Calculated properties

an O vacancy near the interface of amorphous HfO2 on amorphous InGaZn4O7, 1.8 Å into the amorphous InGaZn4O7 from interface 1, total charge 0, reaction: the O vacancy + H2 → 2 H on its cations | r2SCAN + harmonic transition-state theory (remark: one path at one site in one model; more than one step, with one saddle converged; only H's modes are counted, with one too many at the saddle; no tunnelling; not checked against measurements) | k_H/k_D for the reverse reaction at 125 °C 1.0 | k_H/k_D for the reverse reaction at 400 °C 1.0
O vacancy near the interface in HfO2/SiO2/Si(001), 0.3 Å into the Si from interface 1, the upper (001) face of Si against SiO2, total charge +1, reaction: Si-H-Si → Si-Si + H on a nearby anion | r2SCAN + harmonic transition-state theory (remark: one path at one site in one model; the products have a lower arrangement; only H's modes are counted; no tunnelling; not checked against measurements) | k_H/k_D for the reverse reaction at 125 °C 4.5 | k_H/k_D for the reverse reaction at 400 °C 2.6
N dangling bond (backed by three Si) near the interface of Si3N4 on Si(111), 5.2 Å into the amorphous Si3N4 from interface 1, total charge 0, reaction: N• + H2 → N-H + H | r2SCAN + harmonic transition-state theory (remark: one path at one site in one model; only H's modes are counted; no tunnelling; not checked against measurements) | k_H/k_D for the reverse reaction at 125 °C 1.2 | k_H/k_D for the reverse reaction at 400 °C 1.3
an O vacancy near the interface of amorphous Al2O3 on amorphous InGaZnO4, 1.4 Å into the amorphous Al2O3 from interface 2, total charge +1, reaction: H in the O vacancy → the vacancy + H on a nearby anion | r2SCAN + harmonic transition-state theory (remark: one path at one site in one model; the products have a lower arrangement; only H's modes are counted; no tunnelling; not checked against measurements) | k_H/k_D for the reverse reaction at 125 °C 5.4 | k_H/k_D for the reverse reaction at 400 °C 2.8
V_O near the a-HfO2/a-In3GaZn2O8 interface, 1.4 Å into the amorphous HfO2 from interface 2, total charge 0, reaction: the O vacancy + H2 → 2 H on its cations | r2SCAN + harmonic transition-state theory (remark: one path at one site in one model; the H2 is bound to the site; only H's modes are counted, with one too many at the saddle; no tunnelling; not checked against measurements) | k_H/k_D for the reverse reaction at 125 °C 0.8 | k_H/k_D for the reverse reaction at 400 °C 0.9
a Si dangling bond (backed by three C) near the interface of nitrided SiO2 on the polar faces of 4H-SiC, 0.7 Å into the 4H-SiC from interface 1, the Si face, (0001), of 4H-SiC against nitrided SiO2, total charge 0, reaction: Si• + HF → Si-F + H | r2SCAN + harmonic transition-state theory (remark: one path at one site in one model; the products have a lower arrangement; only H's modes are counted; no tunnelling; not checked against measurements) | k_H/k_D for the reverse reaction at 125 °C 1.2 | k_H/k_D for the reverse reaction at 400 °C 1.3
regular Al-O bond near the interface of Al2O3 on cation-terminated In0.5Ga0.5As(001), 1.3 Å into the amorphous Al2O3 from interface 1, the upper cation-terminated (001) face of In0.5Ga0.5As against Al2O3, total charge 0, reaction: among the atoms of Al-O + H2, a step that breaks Ga-O, O-Al, O-Al and H-H and forms Ga-H, In-O and O-H | r2SCAN + harmonic transition-state theory (remark: one path at one site in one model; a more direct path may be much lower; only H's modes are counted, with one too many at the saddle; no tunnelling; not checked against measurements) | k_H/k_D for the reverse reaction at 125 °C 1.2 | k_H/k_D for the reverse reaction at 400 °C 1.1
a Ge dangling bond (backed by three O) near the interface of GeO2 on Ge(001), 3.7 Å into the amorphous GeO2 from interface 2, total charge 0, reaction: Ge-H + H′2 → Ge-H′ + HH′ | r2SCAN + harmonic transition-state theory (remark: one path at one site in one model; the products have a lower arrangement; only H's modes are counted; no tunnelling; not checked against measurements) | k_H/k_D for the reverse reaction at 125 °C 2.4 | k_H/k_D for the reverse reaction at 400 °C 2.2